Calculations on C12H8AgN5O3 [C2] (at 1.5 GPa) with r²SCAN+D3(BJ) yield an effective mass of electrons of 2.06 m_0.
Calculations on BaSnS<sub>3</sub> [#63] with r2SCAN yield an effective mass of electrons of 0.19 m_0.
With r2SCAN, we obtain for CsLuCdSe<sub>3</sub> [#63] an effective mass of electrons of 0.26 m_0.
With PBEsol+D3(BJ), we obtain for LN-type ZnSnO<sub>3</sub> (+1.5% equibiaxial strain in (11-20), other strain components zero) an effective mass of electrons of 0.17 m_0.
With HSE06, we obtain for SrAu2Se2 [C2/c] an effective mass of electrons of 0.28 m_0.
Calculations on Pb<sub>2</sub>HfZrF<sub>12</sub> [#21] with r2SCAN (remark: doubtful) yield an effective mass of electrons of 2.06 m_0.
With LDA, we obtain for 2H-WTe<sub>2</sub> (under 2 GPa) an effective mass of electrons of 0.35 m_0.
With PBEsol, we obtain for AuAlSiSe<sub>4</sub> [#82] an effective mass of electrons of 0.16 m_0.
With EV93, we obtain for C<sub>4</sub>H<sub>10</sub>N<sub>2</sub>O<sub>4</sub> [#19] an effective mass of electrons of 3.38 m_0.
With PBEsol, we obtain for orthorhombic tridymite (SiO<sub>2</sub>) [#20] an effective mass of electrons of 0.55 m_0. When SiO2 (amorphous) is measured, the electron mass is 0.5 m_e (film, tunnelling effective mass, thermally grown thin oxide, Fowler-Nordheim tunnelling).
Calculations on InGa3Al2N6 [C222] with PBEsol yield an effective mass of electrons of 0.19 m_0.
Calculations on LiTiPtGa [#216] (in the LiZrPtGa lattice) with TASK yield an effective mass of electrons of 0.79 m_0.
Calculations on CdPbO<sub>2</sub> [#25] (under 8 GPa) with r²SCAN+D3(BJ) yield an effective mass of electrons of 0.40 m_0.
With rVV10, we obtain for C<sub>14</sub>H<sub>14</sub>Br<sub>2</sub>N<sub>2</sub>OZn [#2] (remark: doubtful) an effective mass of electrons of 5.77 m_0.
With r2SCAN, we obtain for BaZrN<sub>2</sub> [#129] (ε_[001] = -1.5%, uniaxial) (remark: doubtful) an effective mass of electrons of 0.32 m_0.
Calculations on NaNCO [#160] (-2.4% (0001) biaxial strain) with PBEsol yield an effective mass of electrons of 0.64 m_0.